Simulation summary

NbVS4 (C2/m) by r²SCAN+D3(BJ) (remark: doubtful: the reference from which the result counts may be unsound) → energy of mixing ΔE_mix (reference states: NbS2 and VS2, both in space group P63/mmc) 1.643 meV/atom
NbV3S8 (Imm2) by HSE06+D3(BJ) (remark: doubtful: it includes the strain energy of another functional's geometry) → energy of mixing ΔE_mix (reference states: NbS2 and VS2, both in space group P63/mmc) -1.044 meV/atom